Calculated properties

crystal	symmetry	functional	result
Au2SnBi	P3m1, no. 156	DFT (r2SCAN)	calculated bandgap energy 0.00 eV
Ti2Au2AlIn	P-4m2	PET-OMat-S (machine-learned potential)	average volume per atom 20.0 Å³ per atom